formula; symmetry; case; functional; result
Pb2SnSTe2; I4/mmm; under an applied pressure of 4.5 GPa; r2SCAN; volume 29.3 Å³/atom
Mg5HgS4Se2; P3m1; (11-20) biaxial strain, ε∥ = -4.5%, ε⊥ = 0; HSE06; calculated band gap 2.41 eV